Within DFT-PBEsol, Ba1 Ca4 Te5 (space group I4/mmm, No. 139) is found to have a calculated band gap of 1.27 eV.